CH$_{2}$CCH$_{2}$ adspecies on the Al termination of CuAl$_{2}$(001) (theta phase) was studied in optB88-vdW//rev-vdW-DF2 (remark: the same calculation in rev-vdW-DF2 missed its lab check on binding energies), where its Gibbs free energy change on adsorption (harmonic) at 200 °C and 10 Pa equals -0.84 eV, its Gibbs free energy change on adsorption (harmonic) at 300 °C and 10 Pa equals -0.57 eV and its Gibbs free energy change on adsorption (harmonic) at 400 °C and 10 Pa equals -0.30 eV.

V_O near the orthorhombic Hf$_{0.5}$Zr$_{0.5}$O$_{2}$(100)/amorphous SiO$_{2}$ interface (site bonded to 2 Hf and 1 Zr, 5.7 Å on the orthorhombic Hf$_{0.5}$Zr$_{0.5}$O$_{2}$ side of interface 2) was studied in TASK (remark: one site in one model; the same calculation in HSE06 missed its lab check), where its position of the 0/-2 level above the valence-band top of orthorhombic Hf$_{0.5}$Zr$_{0.5}$O$_{2}$ equals 4.59 eV.

gaseous YCl3(OMe2) (name: trichloro(dimethyl ether)yttrium) was studied in binary-encounter-Bethe (BEB) theory on Hartree-Fock orbitals with an ωB97M-V threshold (remark: not checked against measurements; Hartree-Fock's electronic state may differ from DFT's), where its maximum total ionisation cross section by electron impact equals 19.7 Å² and its electron ionization (EI) cross-section peak energy equals 74 eV.

The reaction Ge-H* + aniline → Ge-NHPh* + H2 on Si0.5Ge0.5(100), with OH on each dimer's Si and H on its Ge, on alternate sides of the row (1.22 nm² surface unit cell) was studied in rev-vdW-DF2//r2SCAN+rVV10 (remark: not checked against measurements; one random arrangement of the alloy), where its reaction energy from the separated reactants to the adsorbed products equals -0.35 eV, its net reaction energy with reactants and products at infinite separation equals -0.26 eV and its by-product desorption energy equals 0.09 eV.

the elementary step CO$_{2}$* → CO* + O* on O-covered Rh(211) with 15.0 preadsorbed O atoms per nm² (1.07 nm² surface supercell) was studied in harmonic transition-state theory on rev-vdW-DF2 (remark: this method missed its lab check on clean surfaces' barriers; the barrier may be too high, as the path starts above the reactants' lowest state; the layer rearranges into a higher form than its reference, and a lower one may exist; the search may have missed a lower arrangement of the layer), where its log10 of the reactive sticking coefficient at 300 °C, neglecting site blocking by the layer equals -23.3.

Within r2SCAN-D4/SMD//B3LYP-D4, the aqueous cleavage of the Si-N bond of Si(NHSiH3)2(OH)-NHSiH3 (a cluster model of silicon nitride) by H3PO4 (3 further explicit waters, etchant at 1 mol/L, associative path) (remark: this method missed its lab check; the change with temperature is unreliable; the vibrations don't confirm a saddle; ωB97M-V's Si-N barriers are far below those from measured etch rates) is found to have a base-10 logarithm of the per-bond Eyring rate in s⁻¹ at 80 °C and an etchant concentration of 1 mol L⁻¹ of 4.9 and a base-10 logarithm of the per-bond Eyring rate in s⁻¹ at 160 °C and an etchant concentration of 1 mol L⁻¹ of 4.3.

the gas-phase dissociation GeEt2Cl2 → GeEt2Cl + Cl was studied in ωB97M-V//ωB97X-D3(BJ) (remark: not checked against measurements), where its bond dissociation energy at 0 K equals 4.31 eV.

IrCl3 on Ir(111) was studied in optB88-vdW//rev-vdW-DF2 (remark: the same calculation in rev-vdW-DF2 missed its lab check on binding energies), where its Gibbs free energy change on adsorption (harmonic) at 200 °C and 10 Pa equals -3.09 eV, its Gibbs free energy change on adsorption (harmonic) at 300 °C and 10 Pa equals -2.79 eV and its Gibbs free energy change on adsorption (harmonic) at 400 °C and 10 Pa equals -2.50 eV.